{"formula": "removal of one fluorine atom from an isolated SiF2I molecule to leave SiFI", "xc": "ωB97M-V//ωB97X-D3(BJ)", "remark": "not checked against measurements", "D_0 [eV]": 4.51}
{"formula": "removal of one nitrogen atom from an isolated CF3CN molecule to leave CF3C", "case": "parent molecule: trifluoroacetonitrile", "xc": "CCSD(T)//ωB97X-D3(BJ)", "remark": "not checked against measurements", "D_0 [eV]": 9.12}
{"formula": "the gas-phase dissociation Ru(EtCp)Me → Ru(EtCp) + CH3", "xc": "PBE0-D3(BJ)//ωB97X-D3(BJ)", "remark": "not checked against measurements", "D_0 [eV]": 2.93}
{"formula": "dissociation of gaseous Ir(SiH3)(CO)3 into Ir(SiH3)(CO)2 and CO", "xc": "r2SCAN-D4//ωB97X-D3(BJ)", "remark": "not checked against measurements", "D_0 [eV]": 1.90}